Compound; Symmetry; Case; Theory; Calculated band-gap energy [eV]
rhombohedral Ga3Al4P6As; No. 160; using the Ga3Al4P6Sb cell parameters; r2SCAN; 1.59
triclinic Li2InAlSeS3; No. 1; ε_biax = -0.8% in the (001) plane; HSE06; 3.77
trigonal In3NAsSb; No. 156; uniaxial strain ∥ [1-100]: +1%, transverse dimensions constant; HSE06; 0.00
hexagonal MgCN2; No. 194; uniaxial [1-100] strain of -1.2%; LDA; 3.51